DFT results

beta-Ga₂O₃, point defect Se_O, threefold (two octahedral Ga neighbors) O site, charge +2, Se relaxed off the site, no free-carrier scattering, 1e20 defects/cm³ / HSE06 (partly with r2SCAN force constants) + T-matrix and Boltzmann transport (remark: the same calculation in r2SCAN missed its lab check on dopants that give free carriers) / mean phonon-defect scattering rate from the mass change alone (1.5 THz) 0.38 ns⁻¹ / mean phonon-defect scattering rate from the mass change alone (2 THz) 1.7 ns⁻¹ / mean phonon-defect scattering rate from the mass change alone (3 THz) 18 ns⁻¹ / mean phonon-defect scattering rate from the mass change alone (4 THz) 26 ns⁻¹ / mean phonon-defect scattering rate from the mass change alone (6 THz) 28 ns⁻¹
4H-SiC, Mn on C's site, 4H polytype, quasi-cubic (k) C site, charge +1, 2 unpaired electrons, Mn relaxed off the site, like an interstitial beside a vacancy, no free-carrier scattering, 1e20 defects/cm³ / PBEsol (partly with r2SCAN force constants) + T-matrix and Boltzmann transport (remark: the same calculation in r2SCAN missed its lab check on dopants that give free carriers; leaves out scattering by the defect's spin or reorientation; from a small supercell, whose images affect the defect strongly) / mean phonon-defect scattering rate from the mass change alone (2 THz) 0.21 ns⁻¹ / mean phonon-defect scattering rate from the mass change alone (3 THz) 1.3 ns⁻¹ / mean phonon-defect scattering rate from the mass change alone (4 THz) 5.5 ns⁻¹ / mean phonon-defect scattering rate from the mass change alone (6 THz) 76 ns⁻¹ / mean phonon-defect scattering rate from the mass change alone (8 THz) 92 ns⁻¹ / mean phonon-defect scattering rate from the mass change alone (12 THz) 46 ns⁻¹